Simulation summary

formula; space group; functional; theoretical band gap [eV]
orthorhombic InAlPAs; Pmm2; GW (G0W0 from PBE); 1.70